Calculated properties

Task: estimate the DFT-r2SCAN result for Sc₄CO₃ (No. 12) (face: (1 0 1)).
Answer: surface energy γ of the (101) face with its energetically favored termination 1.34 J m-2

Task: estimate the DFT-r2SCAN result for ZrGeO4 (I41/a) (face: (1 0 1)).
Answer: surface energy γ of the (101) face with its energetically favored termination 1.70 J m-2